Calculated properties

* RhCu2 (P-3m1, #164), substitutional Fe on the Rh site, 1/9 substitution: vdW-DF (remark: doubtful) spin polarisation in the vicinity of the Fermi level -6.39 %, total magnetization of the cell 3.119 μ_B
* Zr10FeSb5 (C2): DFT-HSE06 (remark: doubtful: the cells may be in different spin or electronic states, so their differences needn't come from the stated change) spin polarisation in the vicinity of the Fermi level -9.29 %
* VCl2I (Amm2), Pb substituting for V, 1 in 8: r²SCAN+rVV10 spin polarisation in the vicinity of the Fermi level 92.21 %, total magnetization of the cell 13 μ_B, maximum site-projected spin moment 1.900 μ_B
* FeRhPdZn(110) surface (F-43m, #216), film thickness 8.4 Å: DFT (LDA) (remark: doubtful) spin polarisation in the vicinity of the Fermi level -62.47 %
* ZrTa2MoS8 (Pmm2, #25), neutral Mo-on-Ta antisite (site 1 of 2), periodic cell with 24 atoms: r²SCAN+rVV10 spin polarisation in the vicinity of the Fermi level 1.00 %
* RhCoZnAl(110) surface (F-43m, #216), film thickness 8.2 Å: DFT-PBEsol (remark: doubtful) spin polarisation in the vicinity of the Fermi level -43.15 %
* Ti2OF5 (Imm2): DFT-HSE06 (remark: doubtful: the cell's symmetry or starting geometry may have kept it from a lower structure) spin polarisation in the vicinity of the Fermi level 99.99 %
* Pt3Ni5(110) surface (P4/mmm, #123), film thickness 3.8 Å: DFT-PBEsol spin polarisation in the vicinity of the Fermi level -61.29 %, maximum site-projected spin moment 0.822 μ_B
* TaMnPt2 (I4/mmm), (100) surface, 3.9 Å film: DFT-PBEsol spin polarisation in the vicinity of the Fermi level -18.13 %, maximum site-projected spin moment 4.032 μ_B
* Zr2TiZn3, (101) surface slab, approximately 12 Å thick, {310} in cubic notation, with copper replacing the outermost zinc: DFT-r2SCAN spin polarisation in the vicinity of the Fermi level -4.85 %, maximum site-projected spin moment 1.255 μ_B
* Co2CuAg4Al (P4mm, #99): DFT-r2SCAN (remark: doubtful) spin polarisation in the vicinity of the Fermi level -40.60 %
* RhNi3(111) surface (Pm-3m, #221), film thickness 8.2 Å: HSEsol spin polarisation in the vicinity of the Fermi level -34.18 %, maximum site-projected spin moment 1.180 μ_B